NH4FrF2 in #62 | r2SCAN meta-GGA | formation energy from the elements -1.4 eV/atom
SnAl2Ir2RhY3 in #38 | r2SCAN meta-GGA | resistivity × MFP, worst axis 38.0 ×10⁻¹⁶ Ω m²
C7H6N4O4 in #2 | HSE06 hybrid DFT | calculated bandgap 2.0 eV
Ru2Mg3 in #213 | r2SCAN meta-GGA (remark: metallic, and in good metals electrons carry most of the heat) | electronic contribution to the thermal conductivity at room temperature (Wiedemann–Franz law) 12 W/m-K | B/G ratio 2.11 | vl 5.85 km s⁻¹ | transverse sound velocity 3.15 km s⁻¹ | mean sound speed 3.52 km s⁻¹ | Debye characteristic temperature 411 K | minimum lattice thermal conductivity 1.0 W/m-K
Pt7YGe2 in #139 | r2SCAN meta-GGA | DOS(EF) 0.28 per eV per atom
ordered TiSe1.5S0.5 in #6 | r2SCAN+rVV10 | average QTAIM charge of Ti 1.74 e | average QTAIM charge of Se -0.83 e | average QTAIM charge of S -0.98 e
AlGa2Ir2NiHf3 in #38 | r2SCAN meta-GGA | ε″ (interband, 0.5 eV) 24 | ε″ (interband, 0.75 eV) 19 | ε″ (interband, 1 eV) 27 | ε″ (interband, 1.25 eV) 26 | ε″ (interband, 1.5 eV) 37 | ε″ (interband, 2 eV) 24
GaNiSc2 in #225 | r2SCAN meta-GGA | DOS(EF) 0.57 per eV per atom
IrErGe in #62 | r2SCAN meta-GGA | n(Ge 4p) per atom summed over filled states 2.9 | DOS-weighted average of E − EF over occupied Ge 4p states -3.72 eV
Ca2MnB2O6 in #12 | r2SCAN+U shifted to the HSE06 gap | zero-frequency electronic refractive index 1.77 | ion-clamped dielectric constant 3.13 | refractive index at a wavelength of 589 nm 1.79 | Δn(λ → ∞) 0.060 | 589 nm birefringence 0.062 | Abbe's number 53
Ir12Mn3V in #123 | r2SCAN meta-GGA | volume magnetization μ0M 0.15 T | degree of spin polarisation at the Fermi energy 17 %
CoMoO3(SeO3)·H2O in P-1 | r2SCAN+U | hole effective mass at 11 degrees from the crystallographic a direction 6.9 m₀ | hole effective mass mh* at 5° to the [111] axis 24 m₀